Relaxed structures from a DFT study of interstitial In near the interface of amorphous HfO2 on amorphous In3GaZn2O8

They can include metastable forms and reference structures, such as a clean host or a free molecule. Learned potentials proposed many of the starting structures, and made any amorphous part.

A periodic cell (Ga10Hf40In31O160Zn20, charge +2, net moment 1 μB), relaxed in r2SCAN:
261
Lattice="11 0 0 0 11 0 0 0 26.6804" pbc="T T T"
O 4.285 5.74 0.315
In 1.76 9.236 0.406
O 5.223 10.959 0.475
O 3.562 8.263 0.724
Ga 0.816 4.096 0.79
In 9.539 1.867 0.914
O 10.524 5.419 0.972
Zn 5.111 1.806 1.177
O 0.432 7.768 1.225
O 7.026 5.252 1.401
Zn 6.939 7.325 1.462
O 7.337 9.688 1.548
O 8.874 7.352 1.637
In 9.605 9.369 1.835
O 0.57 2.63 1.945
O 1.952 5.036 2.038
In 4.908 9.495 2.029
O 0.694 10.195 1.982
In 1.82 0.96 2.138
In 3.669 6.477 2.135
O 9.248 0.402 2.443
Zn 5.948 4.07 2.435
In 8.886 5.268 2.353
O 3.578 2.119 2.454
O 6.467 2.216 2.541
Ga 0.752 6.435 2.494
Zn 7.261 0.344 2.581
O 9.131 3.196 2.724
O 5.405 7.567 2.761
O 3.138 10.364 2.95
Zn 3.042 3.768 3.337
O 2.158 7.323 3.341
O 4.619 4.978 3.453
O 10.516 5.871 3.728
O 5.742 10.652 3.656
In 1.554 9.217 3.788
Zn 4.228 0.832 3.871
O 10.26 9.072 3.925
Zn 7.8 2.48 3.986
In 10.98 3.409 3.977
O 0.712 1.258 4.232
O 7.87 5.602 4.224
In 9.961 0.12 4.516
In 5.748 6.539 4.671
In 9.223 7.354 4.69
O 1.853 3.865 4.837
O 8 0.653 4.887
O 7.257 8.051 4.905
In 6.623 9.88 5.417
O 3.487 1.349 5.501
O 9.733 3.594 5.614
O 7.01 3.07 5.655
O 3.841 6.866 5.741
Ga 8.037 4.633 5.842
O 1.864 9.185 5.838
In 1.525 1.3 6.224
In 2.582 5.23 6.247
O 6.276 5.45 6.353
O 4.73 9.683 6.418
O 10.69 0.082 6.504
O 9.857 7.986 6.551
Ga 3.378 8.408 6.621
Ga 4.221 0.403 6.917
In 7.607 1.429 6.919
Zn 5.449 3.549 6.861
Zn 0.287 9.199 6.969
O 7.508 10.363 7.221
O 5.555 1.54 7.41
O 8.792 5.356 7.386
O 0.943 5.559 7.427
O 3.771 4.163 7.512
In 10.501 3.998 7.658
O 2.673 0.358 7.877
O 0.807 2.322 7.913
Ga 9.075 7.1 7.914
O 9.028 2.32 8.071
Zn 6.397 6.02 8.153
O 2.931 8.071 8.414
In 10.269 0.582 8.544
O 7.475 7.58 8.718
O 6.318 4.035 8.771
O 0.47 9.759 8.853
Zn 1.335 6.691 8.958
In 6.997 9.692 9.103
O 10.322 7.03 9.271
Zn 5.4 1.299 9.424
Zn 2.073 2.02 9.353
In 2.579 9.916 9.472
In 4.319 4.421 9.556
O 4.923 10.374 9.572
O 7.259 1.157 9.738
O 9.027 10.031 9.716
In 7.965 3.307 9.769
O 9.954 4.25 9.774
O 5.295 6.375 9.764
O 3.962 2.416 9.879
O 2.629 5.634 10.138
Ga 10.444 8.791 10.234
O 10.386 1.232 10.487
In 3.694 7.357 10.618
O 2.246 0.505 10.737
O 1.267 7.94 10.668
Ga 9.69 5.909 10.755
O 1.602 2.997 11.12
In 6.915 7.068 11.063
O 7.908 5.251 11.172
O 6.608 9.114 11.163
In 8.527 0.541 11.275
O 9.069 7.65 11.33
O 3.464 9.162 11.518
In 10.562 3.059 11.582
Ga 5.09 10.114 11.56
Zn 0.685 0.37 11.806
O 8.449 2.682 11.786
In 3.517 1.935 11.915
O 4.03 4.086 12.041
In 2.005 4.827 12
O 10.722 9.682 12.006
O 10.807 5.258 12.114
O 5.387 0.885 12.226
O 5.172 6.857 12.477
In 1.278 8.354 12.702
Zn 8.022 4.212 12.91
O 10.722 1.486 13.112
In 9.05 8.759 13.108
O 8.078 10.702 13.102
Ga 4.93 5.171 13.186
O 2.114 6.449 13.364
O 2.579 0.996 13.542
O 5.161 9.838 13.641
O 1.158 3.858 13.81
O 6.386 4.293 13.834
O 10.635 7.562 13.884
O 7.57 7.706 14.074
Zn 5.689 8.011 14.052
Hf 6.303 0.434 14.178
Hf 0.018 5.617 14.263
Zn 3.35 10.369 14.253
O 9.259 4.546 14.372
O 2.245 8.825 14.478
Zn 9.667 0.709 14.62
Hf 1.107 2.035 14.588
O 4.237 5.352 14.921
O 5.24 2.015 15.036
Hf 2.926 6.962 15.246
O 0.329 10.888 15.281
O 7.965 0.641 15.404
Zn 8.136 6.83 15.633
O 10.454 2.436 15.717
Hf 5.73 4.043 15.766
O 4.682 7.974 15.779
O 1.462 5.64 15.872
O 2.437 2.308 16.095
O 9.929 6.103 16.13
O 5.741 10.751 16.127
O 3.041 10.67 16.295
O 7.45 3.009 16.383
Hf 9.27 3.897 16.358
O 6.777 5.623 16.491
Hf 1.291 9.796 16.572
Hf 4.253 1.257 16.687
O 1.895 7.85 16.836
O 7.516 8.122 17.114
Hf 7.672 1.098 17.307
O 4.435 3.518 17.259
Hf 5.601 9.007 17.255
Hf 0.397 6.484 17.487
O 0.213 4.255 17.643
O 9.317 10.805 17.701
Hf 2.025 3.305 17.78
O 10.56 8.363 17.793
O 8.734 4.864 18.127
O 5.772 1.456 18.155
O 9.183 2.255 18.191
O 3.243 1.736 18.475
Hf 7.079 6.042 18.457
Hf 8.718 8.975 18.501
O 1.056 10.573 18.53
O 5.386 7.428 18.642
O 7.029 10.236 18.586
O 4.447 9.908 18.693
O 0.84 2.141 19.052
Hf 10.293 0.723 19.232
O 2.83 4.339 19.306
O 6.178 4.577 19.347
Hf 4.928 3.058 19.365
Hf 10.011 3.827 19.393
O 2.091 7.337 19.403
O 10.885 5.941 19.496
O 8.373 7.253 19.569
Hf 3.974 8.192 19.903
In 0.63 8.774 19.883
Hf 2.356 0.755 19.978
Hf 5.913 0.03 20.129
O 9.251 10.088 20.285
O 6.687 2.038 20.354
O 9.685 2.096 20.643
Hf 1.851 5.608 20.602
O 4.309 1.147 20.658
O 8.666 4.615 20.721
O 2.525 9.788 20.678
O 0.433 4.031 21.006
O 3.915 6.499 20.981
O 0.541 0.372 21.096
Hf 9.509 6.395 21.211
O 5.118 9.265 21.17
O 4.795 3.683 21.372
O 2.248 1.993 21.745
Hf 7.162 3.492 21.679
O 0.393 6.769 21.896
O 6.935 10.66 21.925
Hf 0.221 2.333 21.958
O 8.364 7.829 22.125
Hf 8.734 9.777 22.268
O 6.57 5.343 22.433
O 2.357 5.309 22.514
Hf 1.761 10.131 22.591
Hf 4.11 2.184 22.683
Hf 4.542 5.635 22.69
O 10.688 9.494 22.953
O 6.184 2.255 23.129
O 8.737 2.905 23.061
O 9.112 5.63 23.107
O 2.316 8.392 23.117
O 3.852 10.976 23.144
Hf 5.494 9.552 23.154
O 5.341 7.51 23.395
O 4.204 3.942 23.739
Hf 1.45 6.697 23.676
Hf 7.421 6.747 23.801
O 8.94 0.178 23.883
O 0.314 3.018 23.854
O 1.102 0.333 24.085
O 7.368 8.935 24.126
Hf 7.619 1.699 24.433
Hf 9.685 4.258 24.505
O 6.107 0.133 24.708
O 3.269 1.929 24.695
O 3.2 6.198 24.669
Hf 10.465 10.224 24.902
O 5.881 5.743 24.985
O 0.117 5.845 25.002
O 4.221 9.256 24.963
Hf 4.09 0.189 25.402
Hf 1.201 1.927 25.386
O 8.088 3.428 25.446
O 0.595 8.504 25.407
O 8.527 6.235 25.491
Hf 3.91 4.22 25.671
Hf 4.618 7.345 25.652
O 10.591 3.182 26.233
Hf 7.204 9.95 26.157
O 10.859 0.628 26.292
O 2.16 3.538 26.336
Zn 6.835 4.627 26.271
O 9.223 9.172 26.253
O 8.004 0.88 26.394
Hf 10.153 7.084 26.38
O 5.337 3.13 26.499
O 6.276 8.128 26.497
O 2.452 0.302 26.665

A periodic cell (Ga10Hf40In31O160Zn20, charge +2, net moment 1 μB), relaxed in r2SCAN:
261
Lattice="11 0 0 0 11 0 0 0 26.6804" pbc="T T T"
O 6.099 8.198 0.064
O 4.38 5.64 0.379
In 1.744 9.205 0.398
O 5.214 10.945 0.471
O 3.503 8.188 0.731
Ga 0.834 4.074 0.796
In 9.567 1.823 0.93
O 10.534 5.396 0.963
Zn 5.128 1.815 1.149
O 0.385 7.772 1.224
O 7.041 5.177 1.427
Zn 6.918 7.222 1.508
O 7.431 9.707 1.547
O 8.851 7.315 1.62
In 9.601 9.348 1.843
O 0.576 2.595 1.929
In 4.928 9.423 1.971
O 0.697 10.186 1.968
In 1.838 0.935 2.127
O 1.943 5.005 2.061
In 3.665 6.424 2.148
O 3.591 2.095 2.436
In 8.906 5.24 2.364
O 9.275 0.401 2.469
O 6.471 2.202 2.537
Zn 5.951 4.058 2.519
Ga 0.744 6.426 2.478
Zn 7.271 0.341 2.565
O 9.15 3.173 2.737
O 5.391 7.523 2.805
O 3.153 10.326 2.908
O 2.147 7.301 3.333
Zn 3.049 3.716 3.366
O 4.604 4.945 3.511
O 5.758 10.597 3.616
O 10.521 5.865 3.728
Zn 4.248 0.774 3.838
In 1.569 9.202 3.779
O 10.27 9.057 3.923
Zn 7.813 2.455 3.99
In 10.99 3.384 3.978
O 0.732 1.243 4.225
O 7.874 5.592 4.226
In 9.977 0.105 4.527
In 5.747 6.538 4.703
In 9.237 7.342 4.706
O 8.008 0.64 4.897
O 1.857 3.818 4.869
O 7.273 8.035 4.933
In 6.635 9.875 5.404
O 3.514 1.333 5.463
O 9.752 3.597 5.62
O 7.027 3.063 5.655
Ga 8.053 4.627 5.844
O 3.843 6.864 5.76
O 1.875 9.181 5.831
In 1.553 1.335 6.21
In 2.591 5.223 6.252
O 6.287 5.439 6.366
O 4.742 9.684 6.41
O 10.714 0.098 6.506
O 9.874 8.002 6.557
Ga 3.386 8.414 6.625
Ga 4.239 0.409 6.898
In 7.62 1.427 6.93
Zn 5.463 3.551 6.871
Zn 0.308 9.214 6.974
O 7.505 10.363 7.221
O 5.564 1.547 7.412
O 8.809 5.372 7.379
O 0.958 5.573 7.428
O 3.778 4.157 7.52
In 10.517 4.012 7.661
O 2.692 0.379 7.86
O 0.827 2.338 7.913
Ga 9.092 7.114 7.919
O 9.043 2.333 8.074
Zn 6.419 6.026 8.16
O 2.943 8.09 8.424
In 10.299 0.602 8.544
O 7.492 7.59 8.728
O 6.331 4.046 8.782
O 0.496 9.775 8.858
Zn 1.348 6.705 8.964
In 7.015 9.712 9.112
O 10.342 7.048 9.272
Zn 5.408 1.315 9.425
Zn 2.091 2.05 9.357
In 2.604 9.947 9.464
In 4.329 4.439 9.563
O 4.923 10.389 9.579
O 7.269 1.169 9.734
O 9.051 10.049 9.717
In 7.987 3.329 9.772
O 9.98 4.272 9.776
O 5.304 6.391 9.761
O 3.977 2.436 9.888
O 2.64 5.652 10.146
Ga 10.47 8.808 10.244
O 10.409 1.258 10.486
In 3.705 7.381 10.611
O 2.266 0.53 10.735
O 1.273 7.945 10.69
Ga 9.722 5.934 10.765
In 6.939 7.088 11.046
O 1.623 3.024 11.135
O 7.936 5.276 11.162
O 6.607 9.128 11.16
In 8.55 0.567 11.269
O 9.092 7.677 11.333
O 3.467 9.174 11.537
In 10.585 3.085 11.586
Ga 5.093 10.133 11.565
Zn 0.707 0.394 11.803
O 8.473 2.708 11.787
In 3.525 1.962 11.926
O 4.033 4.113 12.047
In 2.011 4.863 12.019
O 10.751 9.708 12.016
O 10.823 5.282 12.134
O 5.391 0.907 12.224
O 5.214 6.872 12.472
In 1.316 8.39 12.723
Zn 8.069 4.256 12.906
O 10.746 1.502 13.111
In 9.079 8.792 13.108
O 8.071 10.721 13.078
Ga 4.966 5.185 13.175
O 2.145 6.487 13.389
O 2.589 1.016 13.556
O 5.168 9.861 13.647
O 1.161 3.889 13.832
O 6.41 4.266 13.792
O 10.666 7.604 13.905
Zn 5.749 8.033 14.027
O 7.624 7.733 14.094
Hf 6.308 0.457 14.166
Hf 0.056 5.673 14.319
Zn 3.365 10.4 14.3
O 9.253 4.652 14.394
O 2.245 8.857 14.542
Zn 9.692 0.732 14.629
Hf 1.116 2.06 14.593
O 4.289 5.369 14.92
O 5.229 2.035 15.04
Hf 2.991 6.975 15.265
O 0.353 10.905 15.306
O 7.982 0.608 15.385
Zn 8.268 6.831 15.616
O 10.425 2.45 15.683
Hf 5.787 4.063 15.742
O 4.745 8.007 15.741
O 1.532 5.651 15.892
O 2.469 2.404 16.085
O 5.747 10.798 16.13
O 10.037 6.128 16.2
O 3.031 10.757 16.346
O 7.461 2.983 16.378
Hf 9.271 3.948 16.357
O 6.853 5.629 16.452
Hf 1.31 9.785 16.578
Hf 4.266 1.336 16.711
O 2.069 7.86 16.911
O 7.56 8.121 17.087
Hf 5.652 9.026 17.222
Hf 7.684 1.077 17.278
O 4.593 3.53 17.297
O 0.078 4.217 17.558
Hf 0.627 6.455 17.612
Hf 1.947 3.401 17.731
O 9.344 10.814 17.681
O 10.668 8.378 17.792
O 8.68 4.849 18.15
O 5.798 1.383 18.189
O 9.154 2.256 18.214
Hf 7.078 6.079 18.43
Hf 8.781 8.96 18.44
O 1.051 10.675 18.517
O 3.261 1.986 18.574
O 5.358 7.461 18.57
O 7.06 10.196 18.572
O 2.248 5.071 18.726
O 4.466 9.935 18.672
O 0.81 2.237 19.059
Hf 10.27 0.792 19.211
Hf 5.13 3.019 19.365
Hf 10.038 3.873 19.372
O 6.137 4.697 19.404
O 10.796 5.955 19.538
O 1.924 7.524 19.499
O 8.344 7.304 19.583
Hf 3.895 8.216 19.795
In 0.539 8.976 19.937
Hf 2.343 0.849 19.967
Hf 5.872 10.912 20.112
O 9.222 10.155 20.247
O 6.735 2.1 20.383
Hf 1.73 5.754 20.644
O 4.347 1.095 20.671
O 9.613 2.186 20.678
O 8.708 4.664 20.701
O 3.846 6.433 20.725
O 2.509 9.889 20.651
O 0.472 0.427 21.041
O 0.515 4.019 21.028
O 5.056 9.182 21.12
O 4.354 3.668 21.182
Hf 9.485 6.444 21.222
Hf 7.54 3.346 21.732
O 2.229 1.854 21.821
O 0.347 6.782 21.948
O 6.886 10.544 21.922
Hf 0.185 2.348 22.018
O 8.337 7.843 22.206
Hf 8.754 9.779 22.192
Hf 4.572 5.489 22.339
O 6.597 5.098 22.407
O 2.43 5.518 22.55
Hf 1.83 10.244 22.567
Hf 4.138 2.181 22.66
O 10.682 9.52 22.903
O 6.24 2.268 23.08
O 8.959 2.71 23.123
O 9.063 5.529 23.081
O 2.316 8.487 23.117
Hf 5.443 9.405 23.141
O 5.252 7.329 23.214
O 3.849 10.934 23.152
O 4.195 3.992 23.67
Hf 7.353 6.614 23.791
Hf 1.469 6.803 23.762
O 8.817 0.025 23.915
O 0.429 3.132 23.872
O 0.98 0.433 23.984
O 7.115 8.728 24.286
Hf 7.594 1.639 24.492
Hf 9.734 4.27 24.551
O 6.105 0.106 24.703
O 3.285 1.913 24.652
Hf 10.448 10.198 24.863
O 0.072 5.87 24.993
O 2.997 6.225 24.978
O 4.252 9.197 24.952
O 5.892 5.764 25.056
Hf 4.108 0.162 25.379
Hf 1.206 1.919 25.375
O 8.059 3.439 25.367
O 0.587 8.492 25.375
O 8.507 6.204 25.477
Hf 3.897 4.223 25.631
Hf 4.594 7.285 25.679
O 10.586 3.154 26.233
O 9.198 9.127 26.203
Hf 7.173 9.882 26.168
O 10.844 0.601 26.255
Zn 6.802 4.548 26.308
O 7.981 0.869 26.41
O 5.333 3.056 26.385
O 2.182 3.5 26.35
Hf 10.107 7.079 26.378
O 2.436 0.261 26.594

A periodic cell (Ga10Hf40In31O160Zn20, charge +3), relaxed in r2SCAN:
261
Lattice="11 0 0 0 11 0 0 0 26.6804" pbc="T T T"
O 4.353 5.67 0.357
In 1.766 9.207 0.416
O 5.215 10.959 0.474
O 3.569 8.234 0.717
Ga 0.837 4.092 0.795
In 9.575 1.838 0.943
O 10.522 5.403 0.941
Zn 5.128 1.835 1.156
O 0.398 7.773 1.215
O 7.037 5.199 1.408
Zn 6.92 7.263 1.44
O 7.359 9.687 1.527
O 8.856 7.331 1.601
In 9.607 9.344 1.849
O 0.577 2.614 1.929
O 1.946 5.031 2.05
In 4.931 9.474 2.017
O 0.707 10.191 1.975
In 1.831 0.951 2.148
In 3.679 6.449 2.14
O 3.586 2.117 2.43
In 8.902 5.256 2.355
O 9.259 0.38 2.455
O 6.47 2.217 2.54
Zn 5.973 4.078 2.528
Ga 0.755 6.445 2.484
Zn 7.268 0.346 2.554
O 9.148 3.182 2.731
O 5.416 7.546 2.756
O 3.156 10.356 2.928
O 2.164 7.334 3.311
Zn 3.053 3.746 3.356
O 4.613 4.974 3.495
O 5.766 10.64 3.638
O 10.521 5.879 3.715
Zn 4.256 0.824 3.846
In 1.573 9.222 3.796
O 10.274 9.061 3.924
Zn 7.816 2.465 3.994
In 10.99 3.404 3.981
O 0.725 1.253 4.221
O 7.874 5.603 4.218
In 9.975 0.109 4.53
In 5.757 6.559 4.687
In 9.237 7.348 4.713
O 8.017 0.657 4.9
O 1.86 3.848 4.852
O 7.274 8.06 4.903
In 6.644 9.892 5.417
O 3.507 1.356 5.469
O 9.747 3.609 5.615
O 7.023 3.079 5.654
O 3.85 6.88 5.742
Ga 8.049 4.641 5.844
O 1.879 9.186 5.841
In 1.548 1.337 6.214
In 2.596 5.239 6.248
O 6.292 5.463 6.358
O 4.746 9.697 6.408
O 10.72 0.099 6.505
O 9.869 8.013 6.561
Ga 3.397 8.422 6.627
Ga 4.238 0.421 6.894
In 7.621 1.444 6.934
Zn 5.463 3.567 6.867
Zn 0.309 9.215 6.981
O 7.519 10.378 7.226
O 5.565 1.557 7.406
O 8.813 5.381 7.377
O 0.958 5.585 7.42
O 3.782 4.176 7.517
In 10.52 4.021 7.658
O 2.693 0.386 7.859
O 0.828 2.347 7.911
Ga 9.096 7.119 7.926
O 9.048 2.345 8.075
Zn 6.412 6.041 8.156
O 2.949 8.096 8.425
In 10.298 0.606 8.54
O 7.495 7.596 8.73
O 6.332 4.061 8.775
O 0.499 9.78 8.863
Zn 1.351 6.706 8.961
In 7.021 9.715 9.11
O 10.35 7.057 9.277
Zn 5.409 1.32 9.415
Zn 2.095 2.058 9.353
In 2.606 9.955 9.46
In 4.329 4.45 9.56
O 4.926 10.392 9.577
O 7.268 1.183 9.728
O 9.054 10.054 9.718
In 7.986 3.343 9.767
O 9.984 4.283 9.775
O 5.301 6.403 9.763
O 3.982 2.444 9.884
O 2.639 5.659 10.146
Ga 10.474 8.814 10.246
O 10.414 1.258 10.48
In 3.698 7.396 10.606
O 2.275 0.535 10.732
O 1.292 7.952 10.698
Ga 9.724 5.94 10.768
In 6.937 7.093 11.045
O 1.626 3.028 11.133
O 7.936 5.283 11.161
O 6.615 9.134 11.162
In 8.549 0.577 11.258
O 9.096 7.682 11.334
In 10.588 3.087 11.571
O 3.48 9.182 11.563
Ga 5.101 10.138 11.552
Zn 0.712 0.393 11.791
O 8.481 2.714 11.783
In 3.533 1.967 11.92
O 4.025 4.117 12.046
In 2.007 4.87 12.015
O 10.758 9.707 12.022
O 10.821 5.288 12.143
O 5.394 0.897 12.235
O 5.216 6.874 12.48
In 1.315 8.389 12.733
Zn 8.07 4.262 12.896
O 10.756 1.501 13.102
In 9.078 8.796 13.106
O 8.076 10.728 13.065
Ga 4.966 5.185 13.167
O 2.136 6.487 13.409
O 2.591 1.019 13.548
O 5.189 9.857 13.684
O 1.165 3.897 13.832
O 6.401 4.239 13.769
O 10.665 7.605 13.92
Zn 5.743 8.019 14.039
O 7.622 7.741 14.092
Hf 6.331 0.44 14.165
Zn 3.375 10.4 14.247
Hf 0.051 5.669 14.325
O 9.233 4.677 14.402
Zn 9.705 0.733 14.61
Hf 1.119 2.068 14.578
O 2.249 8.863 14.561
O 4.292 5.361 14.92
O 5.226 2.008 15.037
Hf 2.979 6.946 15.277
O 0.365 10.913 15.32
O 8.013 0.557 15.386
Zn 8.265 6.804 15.585
O 10.419 2.455 15.659
Hf 5.788 4.032 15.713
O 4.724 7.998 15.758
O 1.534 5.611 15.914
O 2.465 2.384 16.088
O 10.033 6.137 16.22
O 5.811 10.81 16.191
Hf 9.246 3.929 16.349
O 3.086 10.747 16.326
O 7.454 2.932 16.362
O 6.874 5.584 16.412
Hf 1.379 9.792 16.531
Hf 4.284 1.342 16.72
O 2.022 7.843 16.915
O 7.507 8.079 17.085
Hf 5.62 9.012 17.232
Hf 7.671 1.026 17.268
O 4.601 3.517 17.285
O 0.054 4.187 17.558
Hf 0.601 6.426 17.629
Hf 1.935 3.412 17.707
O 9.315 10.754 17.724
O 10.65 8.321 17.97
O 5.797 1.373 18.225
O 9.161 2.204 18.195
O 8.643 4.789 18.151
Hf 7.047 6.048 18.393
Hf 8.742 8.885 18.445
O 1.071 10.65 18.501
O 3.251 2.012 18.576
O 5.322 7.46 18.588
O 2.216 5.09 18.723
O 4.439 9.943 18.687
O 7.077 10.164 18.66
O 0.803 2.206 19.036
Hf 10.297 0.756 19.186
Hf 5.105 3.03 19.375
Hf 10.008 3.805 19.361
O 6.091 4.709 19.399
O 10.755 5.896 19.535
O 8.318 7.211 19.561
O 1.856 7.553 19.55
Hf 3.874 8.221 19.824
In 0.537 9.038 19.942
Hf 2.346 0.845 19.951
Hf 5.858 10.938 20.108
O 9.519 9.761 20.296
O 6.692 2.121 20.417
Hf 1.67 5.747 20.639
O 4.314 1.109 20.679
O 9.622 2.075 20.658
O 8.672 4.563 20.692
O 2.477 9.864 20.661
O 3.801 6.447 20.758
O 0.488 0.357 21.024
O 0.457 3.988 21.048
O 5.035 9.206 21.14
O 4.326 3.694 21.194
Hf 9.43 6.346 21.199
O 2.197 1.826 21.819
Hf 7.468 3.355 21.781
O 0.286 6.926 21.839
O 6.955 10.553 21.839
Hf 0.147 2.295 22.03
O 8.276 7.717 22.138
Hf 8.692 9.643 22.345
O 6.537 5.116 22.397
Hf 4.515 5.514 22.379
O 2.329 5.539 22.542
Hf 1.89 10.3 22.591
Hf 4.107 2.197 22.659
O 10.652 9.483 22.939
O 6.194 2.275 23.129
O 8.933 2.677 23.113
O 9.025 5.465 23.069
O 2.32 8.526 23.12
Hf 5.462 9.43 23.136
O 3.857 10.96 23.143
O 5.267 7.369 23.273
O 4.102 4.002 23.657
Hf 1.431 6.86 23.75
Hf 7.339 6.601 23.785
O 0.935 0.475 23.95
O 0.409 3.129 23.864
O 8.817 0.019 23.982
O 7.288 8.823 24.082
Hf 7.594 1.645 24.51
Hf 9.745 4.255 24.549
O 6.123 0.09 24.693
O 3.275 1.906 24.653
O 2.978 6.275 24.921
O 4.275 9.222 24.931
Hf 10.474 10.21 24.882
O 5.833 5.699 25.012
O 0.044 5.891 24.956
Hf 4.123 0.175 25.398
Hf 1.209 1.934 25.378
O 8.061 3.451 25.365
O 0.604 8.497 25.386
O 8.487 6.24 25.46
Hf 3.908 4.234 25.629
Hf 4.583 7.296 25.66
Hf 7.219 9.904 26.149
O 10.592 3.162 26.232
O 9.218 9.15 26.225
O 10.86 0.619 26.271
O 2.18 3.526 26.339
Zn 6.798 4.558 26.298
O 7.974 0.897 26.438
O 5.326 3.046 26.367
Hf 10.103 7.085 26.377
O 6.245 8.128 26.515
O 2.437 0.252 26.579
